First-principles data

[r2SCAN] Li2ZnBe3B2O8 (space group P-4): strain ε of the best symmetry-retaining coincidence lattice with Ge(001) = 0.3 %, MCIA on the germanium (001) substrate for mismatch up to 2% = 16 Å², ε_misfit for the best simple lattice match to Ge(001) without symmetry breaking = 0.3 %, misfit strain for the best simple lattice match to Ge(001) = 0.3 %